Calculated properties

| Crystal | Space group | System | Method | Remark | Result |
|---|---|---|---|---|---|
| Mg3Sc2Ru | P4/mmm | - | r2SCAN-L | - | near-Fermi-level density of states (DOS, window half-width ≈ 0.2 eV) 0.443 states/eV per atom |
| Y2Ba2O5 | C2/m | -3% uniaxial strain along [100] | DFT (r2SCAN) | - | largest Ba–ligand distance in the first coordination shell 2.922 Å; mean ε_trans 0.896 % |
| Zn4Cd2S3Te3 | P3m1 | - | PET-OMAD-S (machine-learned potential) | - | lowest optical phonon frequency at Γ (imaginary shown as negative) 20.73 cm-1; average κL at room temperature 2.901 W m⁻¹ K⁻¹; lattice thermal conductivity perpendicular to the c axis at room temperature 3.400 W m⁻¹ K⁻¹; lattice thermal conductivity parallel to c (300 K) 1.904 W m⁻¹ K⁻¹; mean phonon thermal conductivity κph at room temperature, excluding phonon-isotope scattering 2.956 W m⁻¹ K⁻¹ |
| SnMg4Se2Te3 | R3m | +2% biaxial strain in the (0001) plane | r2SCAN+rVV10 | - | E(ε) − E(0) 6.218 meV atom⁻¹; mean in-plane stress (negative in compression) 1.945 GPa |
| MgPt2La2 | C2/m | - | r2SCAN+SOC | - | atomic volume 23.9 A^3/atom |
| MoTiN | P4/nmm | - | DFT (LDA) | - | theoretical electronic band gap 0.00 eV |
| ZnPdLa2As2O2 | P-4m2 | +1.6% uniaxial strain along [100], other dimensions held | DFT (r2SCAN) | - | lowest optical phonon frequency at Γ (imaginary shown as negative) 47.79 cm-1 |
| Os2BaO6 | P-31m | - | hybrid DFT (HSE06) | - | atomic volume 15.0 A^3/atom |
| GaScO3 | Pcca | - | r2SCAN+D3(BJ)-ATM | - | lowest optical phonon frequency at Γ (imaginary shown as negative) 90.19 cm-1; direction-averaged optical dielectric constant 4.040; long-wavelength index of refraction (isotropic average) 2.010 |
| ordered Si0.5Ge0.25Sn0.25 | P3m1 | - | GFN1-xTB (tight binding) | - | atomic volume 24.5 A^3/atom |
| Al3GaInAs5 | Imm2 | - | hybrid DFT (HSE06) | without LO-TO splitting | highest Γ-point phonon frequency 388 cm-1 |
| TaCrSiC3 | P3m1 | - | DFT (r2SCAN) | - | atomic volume 12.0 A^3/atom |
| ScAl4N5 | I4/m | - | TASK | - | hole effective mass mh* harmonically averaged over directions 0.500 m_0 |
| Cd4Co | I4/m | - | DFT (PBEsol) | - | near-Fermi-level density of states (DOS, window half-width ≈ 0.2 eV) 0.488 states/eV per atom |
| TiLi2TeO6 | Fm-3m | - | DFT (PBEsol) | - | lowest optical phonon frequency at Γ (imaginary shown as negative) -209.4 cm-1; direction-averaged optical dielectric constant 4.994; energy at which optical absorption first reaches 10 per micrometre 3.170 eV; optical reflectivity at a wavelength of 589 nm 17.67 %; refractive index at a wavelength of 589 nm 2.450; optical extinction coefficient at a wavelength of 589 nm 0.000 |
| Ir2Hf | Cmmm | - | PBEsol+SOC | - | near-Fermi-level density of states (DOS, window half-width ≈ 0.2 eV) 0.642 states/eV per atom |
| Pd5ScSb | P4/mmm | on the lattice of ScPd5As | DFT (PBEsol) | - | room-temperature resistivity 14.8 μΩ·cm |
| rutile SnO2 | P42/mnm | +2% biaxial strain in the (100) plane, other dimensions held | SevenNet-l3i5 (machine-learned potential) | - | E(ε) − E(0) 12.43 meV atom⁻¹; mean in-plane stress (negative in compression) 7.578 GPa |
| Sn2MoSe6 | C2/m | - | DFT (r2SCAN) | doubtful: it includes the strain energy of another functional's geometry | enthalpy of formation -0.39 eV per atom |
| AlB3N4 | P-43m | +3% uniaxial strain along [111] | PET-OMAD-S (machine-learned potential) | - | atomic volume 7.1 A^3/atom |
| α-zinc pyrovanadate | - | -1.5% uniaxial strain along [001] | r2SCAN0 | - | theoretical minimum direct band gap 5.395 eV; E(ε) − E(0) 1.159 meV atom⁻¹; uniaxial stress (tension positive) -1.884 GPa |
| Li2NaBrI2 | I4/mmm | at 4 GPa | DFT (r2SCAN) | - | lowest optical phonon frequency at Γ (imaginary shown as negative) 51.07 cm-1; direction-averaged optical dielectric constant 3.695; long-wavelength index of refraction (isotropic average) 1.922; birefringence Δn (ne − no) -0.023 |
| Al4InN2As3 | R3m | - | PET-OMat-S (machine-learned potential) | - | lowest optical phonon frequency at Γ (imaginary shown as negative) 44.28 cm-1 |
| BaB2GeO6 | R-3 | -1.5% uniaxial strain along [0001] | DFT (PBEsol) | - | static εr 10.6 |
| CuWTi2 | Fm-3m | - | DFT (PBEsol) | - | bulk modulus 176 GPa |
| CsCl-type ruthenium aluminide | - | -0.5% biaxial strain in the (110) plane | vdW-DF-cx | - | near-Fermi-level density of states (DOS, window half-width ≈ 0.2 eV) 0.796 states/eV per atom; mean carrier speed at the Fermi energy 5.548 10⁵ m/s; E(ε) − E(0) 0.851 meV atom⁻¹; mean in-plane stress (negative in compression) -2.070 GPa |
| SbAlSe3 | R3m | - | DFT (LDA) | - | elastic stiffness coefficient c33 48.33 GPa; elastic stiffness coefficient c44 16.35 GPa; ν (Hill average) 0.279 |
| Mg2GaPN4 | Pmn21 | +1.6% biaxial strain in the (001) plane, other dimensions held | PET-OMat-S (machine-learned potential) | - | E(ε) − E(0) 6.462 meV atom⁻¹; mean in-plane stress (negative in compression) 5.513 GPa |
| beta-MnNi | - | -0.8% uniaxial strain along [110] | hybrid DFT (HSE06) | - | lowest optical phonon frequency at Γ (imaginary shown as negative) 253.0 cm-1 |
| CsIF | I4/mmm | - | DFT (PBEsol) | - | static εr 10.5 |
| Cu3K2CsAs2 | R-3m | - | B3LYP | - | theoretical electronic band gap 2.53 eV |
| GaZn2SrGe | I4mm | - | PET-OMAD-S (machine-learned potential) | - | lowest optical phonon frequency at Γ (imaginary shown as negative) 56.72 cm-1 |